First-principles data

[r2SCAN+rVV10] Hf0.5Zr0.5O2 (polar orthorhombic Pca2₁) doped with Sm on 12.5% of the cation sublattice and charge-balanced by vacancies on 3.12% of O sites, stress-free, one quasi-random Hf14Zr14Sm4O62 cell (remark: the polar phase is strongly distorted): effective CN of Sm = 7.2, d_mean(Sm), bond length = 2.361 Å, effective CN of Hf = 6.5, d_mean(Hf), bond length = 2.129 Å, effective CN of Zr = 6.6, d_mean(Zr), bond length = 2.146 Å
[r2SCAN+rVV10] HfO2 in the tetragonal P42/nmc structure with Sm replacing 18.8% of the cations, charge-balanced by vacancies on 4.69% of the O sites, stress-free, one quasi-random Hf26Sm6O61 cell (remark: the tetragonal cell is distorted, and is tetragonal only on average; nearer to cubic than to tetragonal): effective CN of Sm = 7.4, d_mean(Sm), bond length = 2.381 Å, effective CN of Hf = 6.6, d_mean(Hf), bond length = 2.135 Å, effective CN of O = 3.4, d_mean(O), bond length = 2.160 Å
[r2SCAN+rVV10] HfO2 (polar orthorhombic Pca2₁) doped with Sm on 12.5% of the cation sublattice and charge-balanced by vacancies on 3.12% of O sites, stress-free, one quasi-random Hf28Sm4O62 cell: effective CN of Sm = 6.8, d_mean(Sm), bond length = 2.339 Å, effective CN of Hf = 6.5, d_mean(Hf), bond length = 2.125 Å, effective CN of O = 3.3, d_mean(O), bond length = 2.139 Å